Calculated properties

Formula	Symmetry	Theory	Total magnetic moment per atom [μ_B/atom]
Pt8CoAuZn6	Cmmm, No. 65	OFR2	0.14
Ru5Ir6Co	Immm	r2SCAN+rVV10	0.19